Computed values

Compound; Space group; System; Functional; Remark; Electron band mass [mₑ]; experiment
tetragonal perovskite BaTiO₃; -; (100) in-plane biaxial strain of -3%; revPBE; -; 0.62; unstrained BaTiO3 (P4mm): electron mass = 6.5 m_e
Sr₂BN₂Br; R3̄m; (0001) in-plane biaxial strain of -2%; revPBE+D3(BJ); -; 0.39; -
Ge₅HfN₈; I4̄; -; DFT-PBE; -; 0.23; -
Al4PAs3; Pmm2; -; DFT (r2SCAN); -; 0.30; -
LaYSc2O6; R32; -; DFT-PBEsol; -; 0.85; -
NaBiTi₂O₆; P4/mmm; -; DFT-PBE; doubtful; 0.71; -
Pd₃P₂S₈; P3̄m1; -; PBE+D3(BJ); -; 1.09; -
Sr₃HfTi₂O₉; P4/mmm; -1.2% [001] uniaxial strain; DFT-PBEsol; -; 0.61; -